Simulation summary

Calculations on NaSrBiI2 in P4/nmm, No. 129 with r2SCAN+rVV10 yield a formation energy of -1.28 eV/atom.
With rev-vdW-DF2, we obtain for NaZn4P3 in P4/mmm, No. 123 a formation energy of -0.22 eV/atom.
With r²SCAN, we obtain for Zn2Ge3P4 in I4_1/amd, No. 141 a formation energy of -0.22 eV/atom.
Calculations on SrMg2Pd2 in Pnma, No. 62 with r²SCAN yield a formation energy of -0.55 eV/atom.